When NH$_2$NH on O-precovered Ru(0001) (9.8 O/nm²) (1.02 nm² cell) is calculated with rev-vdW-DF2, the nearest-neighbour N_ads–Ru_surf distance is 2.08 Å, the N–H bond length in the adsorbate is 1.03 Å and the N–N bond length in the adsorbate is 1.45 Å.